Computed values

InGaPSb [P3m1], biaxially strained by -2% in the (0001) plane
functional: PET-MAD-S 1.6 (machine-learned potential)
remark: without LO-TO splitting
highest zone-center phonon: 309 cm⁻¹

V₄AlTe₈ [F4̄3m]
functional: SevenNet-l3i5 (machine-learned potential)
remark: without LO-TO splitting
highest zone-center phonon: 279 cm⁻¹

titanium(IV) oxide [P4₂/mnm], at the lattice parameters of SnO₂
functional: rigid-ion Morse (force field)
remark: without LO-TO splitting
highest zone-center phonon: 734 cm⁻¹
experiment: unstrained TiO2 (rutile, P42/mnm): highest zone-centre phonon = 826 cm⁻¹ (Raman-active B2g mode)

Mo2SeTe3 [P3m1], -2% uniaxial strain along [0001]
functional: rVV10
remark: without LO-TO splitting
highest zone-center phonon: 296 cm⁻¹

RuMoCN [P3m1]
functional: SevenNet-l3i5 (machine-learned potential)
remark: without LO-TO splitting
highest zone-center phonon: 724 cm⁻¹

InGaSeTe [Fmmm]
functional: SevenNet-0 (machine-learned potential)
remark: without LO-TO splitting
highest zone-center phonon: 238 cm⁻¹

TaCrN2 [P-6m2]
functional: MACE-MPA-0 (machine-learned potential)
remark: without LO-TO splitting
highest zone-center phonon: 487 cm⁻¹

NaLi₂H₃ [P3̄m1], uniaxial [112̄0] strain of +2%, laterally clamped
functional: GGA-PBEsol
remark: without LO-TO splitting
highest zone-center phonon: 985 cm⁻¹